zinc-blende GaP, (1 1 0) surface plane, thickness t = 5.8 Å by HSE06@PBE → calculated VBM–CBM gap 0.99 eV [observed: GaP (F-43m): band gap 2.24 eV (p-type)]
VS2 in P-3m1 by r2SCAN+rVV10 → average volume per atom 17.1 Å³/atom